## BaCdSbF (P4/nmm)
HSE results
remark: or more
maximum effective mass of holes over all directions with the HSE06 hybrid functional: 50 mₑ